Simulation summary

crystal, symmetry, functional, B_0 [GPa]
Dion–Jacobson CsBa2Ta3O10, -, DFT-r2SCAN, 98
B2 ZrRu, Pm-3m, DFT-r2SCAN, 193
ZnSe2, P42/m, r2SCAN+rVV10, 27
Re2Au4Al2Si, I4/mmm, DFT-r2SCAN, 184
HfTa2B6, P6/mmm, DFT-PBEsol, 300
LiMgPtGa, P-3m1, DFT-PBEsol, 72
Na2GeO3, Cmc21, r2SCAN+rVV10, 63
Dy3ScS6, Ia-3, DFT-r2SCAN, 71
Y2Cu15, R-3m, DFT-r2SCAN, 126
LiV4Zn3, C2/m, DFT-r2SCAN, 118
Ruddlesden-Popper Ba2ZrO4, -, DFT-r2SCAN, 117
AgGaSiS4, I-4, DFT-r2SCAN, 43
RhTaO4, I41md, DFT-r2SCAN, 249
Y8Rh3Pd21, Fm-3m, DFT-r2SCAN, 140
Ba12MoZnSn3P11, P1, r2SCAN+rVV10, 38
MgIn3Te4, Pm-3m, DFT-r2SCAN, 48
Ba2SnSiAs4, C2/c, DFT-r2SCAN, 43
CsTi2W7Si18N36, P-6m2, DFT-r2SCAN, 74
K2PdSi5S12, P4/nbm, DFT-r2SCAN, 15
Hf2Bi, P4/nmm, DFT-r2SCAN, 46
NbBBi, Cmcm, DFT-r2SCAN, 48
PtZn3, Cm, DFT-r2SCAN, 135
ZnVO3F, Pca21, r2SCAN+rVV10, 152
Ba2Fe2O5, Imma, r2SCAN+U, 113
CuAsSe, Pnma, r2SCAN+rVV10, 72
La3Ga4ClF, R3m, r2SCAN+rVV10, 65
Na5TlCo2Hf2V6O24, C2, DFT-r2SCAN, 78
TaNbO5, Cc, r2SCAN+rVV10, 134
Nb3Cu2Tl2, P4/mmm, r2SCAN+U, 93
K2InCr2HfSe8, C2/m, DFT-r2SCAN, 31
LiBaAs, P63/mmc, DFT-r2SCAN, 38
Bi3AsO6, P-1, DFT-r2SCAN, 24